Simulation summary

| formula | symmetry | case | theory | calculated band gap [eV] |
|---|---|---|---|---|
| orthorhombic ZrTi2Ba3O9 | Cmmm, orthorhombic | biaxially strained by -0.8% in the (001) plane | PBE | 2.1 |
| Sr2SbPO6 | Fm-3m | - | PBE0@PBE | 3.6 |
| inverse perovskite PbBa3O | Pm-3m, cubic | - | r2SCAN+D3(BJ) | 0.0 |
| LiRuN | P63mc | - | PBEsol | 0.3 |